bare (100)-oriented TiN relative to amorphous Si$_{3}$N$_{4}$ with surface group densities of 4.3 nm⁻² for NH$_{2}$ and 4.3 nm⁻² for NH, initial uptake of bis(ethylcyclopentadienyl)ruthenium after the inhibitor acetic acid (100 Pa; a full layer wherever it stays), under 10 Pa of precursor by transition-state theory on optB88-vdW//r2SCAN+rVV10 (no better than guessing on published processes) (remark: r2SCAN+rVV10 missed its lab check on sticking probabilities; first steps on ideal surfaces, not a film's selectivity; one patch of a glass that a learned potential made; the slab has a lower form; this approach missed its lab check on selectivity; uptake on Si3N4 may be too low; uptake on TiN(100) may be too low) → lg of the uptake rate on TiN(100) relative to that on Si$_{3}$N$_{4}$, at 150 °C -6.5, lg of the uptake rate on TiN(100) relative to that on Si$_{3}$N$_{4}$, at 250 °C -5.1, lg of the uptake rate on TiN(100) relative to that on Si$_{3}$N$_{4}$, at 350 °C -4.2
P solute at the bcc Mo Σ7 (321)[$\bar{1}$11] STGB, taking the place of molybdenum atoms, 1.08 solute atoms per square nanometre by r2SCAN + Landauer transport (remark: this method missed its lab check on pure metals' clean boundaries; may not be converged) → additional specific resistance due to the solute 0.066 fΩ m², Sharvin-corrected specific resistance 0.833 fΩ m², mean reflection coefficient for electrons 49.8 %, specific Landauer conductance (per unit area) 0.5982 ×10¹⁵ S/m²